Compound & Space group & Functional & Remark & Formation energy [eV/atom] \\
\hline
Sr2BaIn & P4mm & DFT (LDA) & - & -0.25 \\
ZnMg$_3$STe$_3$ & Pmm2 & DFT (r2SCAN) & - & -1.06 \\
strontium manganese tin germanide (Sr$_4$Mn$_4$Sn$_3$Ge) & I4mm & hybrid DFT (HSE06) & not the ground state; doubtful & -0.49 \\
Mg-La-Ag compound MgLaAg$_2$ & R$\bar{3}$m & hybrid DFT (HSE06) & doubtful: it includes the strain energy of another functional's geometry & -0.29 \\
Zn$_2$Ag$_4$Si$_2$Se$_5$S$_3$ & P1 & DFT (r2SCAN) & - & -0.53 \\
Tc$_2$As$_3$P$_5$ & P1 & DFT (r2SCAN) & - & -0.32 \\
In$_2$BNSb$_2$ & Cm & SCAN+rVV10 & - & 0.09 \\
NaMg2AlS4 & I-42m & hybrid DFT (HSE06) & - & -1.45 \\
Pt-Ag compound PtAg$_2$ & Cmcm & TM & doubtful: it includes the strain energy of another functional's geometry & 0.03 \\
aluminum indium telluride (AlIn$_3$Te$_8$) & Cm & DFT (LDA) & doubtful: it includes the strain energy of another functional's geometry & -0.19 \\
Hf-Zr-Al compound Hf$_2$ZrAl$_6$ & P6/mmm & DFT (r2SCAN) & - & -0.42 \\
lithium cadmium zinc arsenide (Li$_2$CdZnAs$_2$) & R3m & PET-MAD-S 1.6 (machine-learned potential) & - & -0.60 \\
Ta3Al2 & P4/mbm & vdW-DF-cx & doubtful: it includes the strain energy of another functional's geometry & -0.19 \\
Sc-Zn-Al-In compound Sc$_3$ZnAlIn & I4/mmm & hybrid DFT (HSE06) & - & -0.46 \\
YHfCu4Al2 & P-6m2 & SOGGA11 & - & -0.38 \\
KLiMgTe2 & P3m1 & DFT (r2SCAN) & - & -1.22 \\
cesium indium sulfide (CsInS$_2$) & C2/c & DFT (LDA) & doubtful: it includes the strain energy of another functional's geometry & -1.00 \\
AuAt & F$\bar{4}$3m & LAK & - & -0.26 \\
Ba5P4 & Cmce & DFT-PBEsol & - & -1.09 \\
Sn$_2$Pb$_2$S$_3$Se & Cm & SevenNet-l3i5 (machine-learned potential) & - & -0.48 \\
CdMgSi$_2$Sb$_3$P & P1 & PET-OMat-S (machine-learned potential) & - & -0.04 \\
platinum boride (Pt$_2$B) & P6$_3$/mmc & SCAN & - & -0.25 \\
Ca-Rh-Pt compound Ca$_2$RhPt$_3$ & R$\bar{3}$m & DFT (r2SCAN) & - & -0.92 \\
Zn-Pt-In compound ZnPt$_2$In & Cmcm & r2SCAN+D3(BJ)+SOC & - & -0.50 \\